First-principles data

According to GGA-PBEsol, Sc₂Sn [#62] (partner: Mg(0001), face: (2 1 0)) has a work of adhesion to Mg(0001) (PBEsol) of 1.54 J/m², a PBEsol wetting ratio with Mg(0001) of 1.226 and an interface energy with Mg(0001) (PBEsol) of 0.32 J/m².